DFT results

Q: What does HISS give for a (11-20)-oriented surface of rhombohedral Al3GaInSb5 [No. 160] (4.4 Å thick layer)?
A: The computed bandgap is 2.10 eV.

Task: estimate the DFT-r2SCAN result for the (100) surface of MgC2 [P42/mnm] (15.7 Å film).
Answer: computed bandgap 2.25 eV

Q: What does HSE12s give for Ti2VMoC4 [R3m]?
A: The computed bandgap is 0.00 eV.

Task: estimate the r2SCAN+D3(BJ)-ATM result for orthorhombic MgS2Zn [No. 62].
Answer: computed bandgap 3.29 eV

Q: What does HSE03 give for a (100)-oriented surface of tetragonal BaMnP [No. 129] (7.5 Å thick layer)?
A: The computed bandgap is 0.00 eV.

Task: estimate the DFT-r2SCAN result for hexagonal As2PSr3 [No. 189].
Answer: computed bandgap 0.37 eV

Q: What does DFT-HSE06 give for the (11-20) surface of CaAuAs [P63mc] (4.4 Å film)?
A: The computed bandgap is 1.05 eV.

Q: What does BLYP give for SrPdIn4 [Cmcm]?
A: The computed bandgap is 0.00 eV.

Q: What does DFT-HSE06 give for a (001)-oriented surface of orthorhombic Ca2MgO3 [No. 71] (9.8 Å thick layer)?
A: The computed bandgap is 3.10 eV.

Q: What does DFT-PBEsol give for a (11-20)-oriented surface of rhombohedral GaNTi6 [No. 148] (3.8 Å thick layer)?
A: The computed bandgap is 0.00 eV.

Task: estimate the DFT-r2SCAN result for a (110)-oriented surface of CsCl-type RuTi (6.5 Å thick layer).
Answer: computed bandgap 0.00 eV
In experiments on bulk RuTi (B2, Pm-3m), the band gap is 0 eV (a metal, no gap).

Q: What does DFT-HSE06 give for AgAuIn2Te8 [P-1]?
A: The computed bandgap is 0.00 eV.

Q: What does HLE17 give for orthorhombic Se3TaTe [No. 40]?
A: The computed bandgap is 0.00 eV.

Task: estimate the SOGGA result for a (010)-oriented surface of orthorhombic AlCu6Zn5 [No. 65] (6.3 Å thick layer).
Answer: computed bandgap 0.00 eV

Q: What does HISS give for a slab model of the (10-10) surface of GaMgPd (~8 Å thick, indexed on the ordered crystal's axes)?
A: The computed bandgap is 0.00 eV.

Q: What does HSEsol give for a slab model of the (110) surface of Ag4Au (approximately 9 Å thick, {210} in cubic notation, with indium replacing the outermost silver)?
A: The computed bandgap is 0.00 eV.